DFT results

We ran r2SCAN meta-GGA on monoclinic Ga$_3$P$_2$As(100) surface in C2/m (d$_{slab}$ = 11.8 Å) and found that its CBM depth below vacuum is 3.9 eV.
We ran DFT (PBEsol) on tetragonal Na$_3$TaS$_4$(100) surface in I-42m (d$_{slab}$ = 9.2 Å) and found that its CBM depth below vacuum is 3.9 eV.
When the (11-20) surface of GaAl3N2P2 in P3m1 (8.7 Å film) is calculated with r²SCAN+rVV10, the CBM depth below vacuum is 4.0 eV.
When the (010) surface of SmSeO3Cl in Pnma (7.1 Å film) is calculated with r2SCAN meta-GGA, the CBM depth below vacuum is 6.2 eV.
We ran mTASK on tetragonal InAs(001) surface in P4$_2$/mnm (d$_{slab}$ = 10.8 Å) and found that its CBM depth below vacuum is 3.8 eV. Experiment gives InAs (zincblende, F-43m) an electron affinity of 4.9 eV (298 K).
We ran BEEF-vdW on the (10-10) surface of Cs2InBiI6 in R-3 (10.2 Å film) and found that its CBM depth below vacuum is 4.2 eV.
We ran r²SCAN+D3(BJ)-ATM on monoclinic Y$_2$LuScO$_6$(001) surface in P2$_1$/c (d$_{slab}$ = 8.6 Å) and found that its CBM depth below vacuum is 2.3 eV.
When the (100) surface of In2GaP2As in I-4m2 (8.2 Å film) is calculated with HSEsol, the CBM depth below vacuum is 3.8 eV.